Compound & System & Functional & Bond length N-C [Å] & Bond length N-Si [Å] & Hydrogen-bond length from H to its acceptor (accepted from O) [Å] & Height above the adsorbate-free surface's top heavy atom [Å] \\
\hline
OH-terminated α-cristobalite SiO2(101) bearing 4.9 single Si–OH groups per square nanometer & N atom (in a molecule with no bond to the surface; bonded to 2 C and Si; accepting an H bond from O) of intact adsorbed SiH3(NiPr2), 0.61 nm⁻² coverage & r²SCAN+rVV10 & 1.49 & 1.75 & 1.80 & 2.2 \\